Simulation summary

According to vdW-DF3-opt1, orthorhombic CaLa2Pd (100) [No. 62] (11.1 Å slab) has a density of states within about 0.2 eV of the Fermi energy of 1.326 states/eV per atom.
At the vdW-DF2 level, monoclinic Ag2Te2Se (100) [No. 12] (3.5 Å slab) shows a density of states within about 0.2 eV of the Fermi energy of 0.692 states/eV per atom.
According to GGA-PBEsol, the (010) surface of ScTeSe [Cmcm] (14.5 Å film) has a density of states within about 0.2 eV of the Fermi energy of 0.695 states/eV per atom.
According to WC, rhombohedral Ba2Au3 (10-11) [No. 166] (12.2 Å slab) has a density of states within about 0.2 eV of the Fermi energy of 0.568 states/eV per atom.
At the GGA-PBEsol level, a (110) film of LaSc2Al3 (about 12 Å thick (on the ordered crystal's own axes), with Ga for the outermost Al) shows a density of states within about 0.2 eV of the Fermi energy of 0.641 states/eV per atom.
At the r²SCAN level, rhombohedral Sc4Pd2AuGa (10-10) [No. 166] (6.7 Å slab) shows a density of states within about 0.2 eV of the Fermi energy of 0.613 states/eV per atom.
At the HSE level, 1T-CoSe2 shows a density of states within about 0.2 eV of the Fermi energy of 0.348 states/eV per atom and a mean Fermi velocity ⟨vF⟩ of 6.961 10⁵ m/s.
According to HISS, hexagonal Nb4SnC2S (11-20) [No. 187] (6.5 Å slab) (remark: doubtful) has a density of states within about 0.2 eV of the Fermi energy of 0.399 states/eV per atom.
At the HSE12 level, the (11-20) surface of VTa2NbC4 [R-3m] (6.2 Å film) shows a density of states within about 0.2 eV of the Fermi energy of 0.287 states/eV per atom.
At the GGA-PBEsol level, orthorhombic Sc2PtPdGa4 (010) [No. 38] (4.2 Å slab) shows a density of states within about 0.2 eV of the Fermi energy of 0.723 states/eV per atom.
According to r²SCAN, hexagonal CaLaPt4In2 (11-20) [No. 187] (6.9 Å slab) (remark: doubtful) has a density of states within about 0.2 eV of the Fermi energy of 0.326 states/eV per atom.
At the HSE level, trigonal YbAl2Ge2 (0001) [No. 164] (20.2 Å slab) (remark: doubtful) shows a density of states within about 0.2 eV of the Fermi energy of 0.074 states/eV per atom.
According to HSE, the (0001) surface of IrCo2Al4 [R-3m] (19.4 Å film) has a density of states within about 0.2 eV of the Fermi energy of 0.470 states/eV per atom.
At the HSE level, cubic MoCo2Al (110) [No. 225] (8.2 Å slab) shows a density of states within about 0.2 eV of the Fermi energy of 0.450 states/eV per atom, a DOS spin polarization near EF of 7.33 % and a highest spin moment of any atom of 1.728 Bohr magnetons.
According to DFT-LDA, hexagonal ScTiIr [No. 189] has a density of states within about 0.2 eV of the Fermi energy of 1.208 states/eV per atom.
At the BEEF-vdW level, rhombohedral Pt2NiIn4 (10-11) [No. 166] (10.9 Å slab) shows a density of states within about 0.2 eV of the Fermi energy of 0.522 states/eV per atom.